Computed values

HSE06 predicts that Ga on As's site near the interface of Al2O3 on cation-terminated In0.5Ga0.5As(001) (4.7 Å into the In0.5Ga0.5As from interface 2, the lower cation-terminated (001) face of In0.5Ga0.5As against Al2O3, at a site bonded to 2 Ga + 2 In) (remark: one site in one model; not converged with the cell's size; this method missed its lab check) has a 0/-1 CTL relative to the In0.5Ga0.5As VBM of 0.39 eV, an Ec − E(0/-1), In0.5Ga0.5As of 0.13 eV, an E(0/-1) − EV, with EV of amorphous Al2O3 of 2.29 eV and a thermodynamic transition level (0/-1), energy below the conduction band minimum of amorphous Al2O3 of 3.14 eV.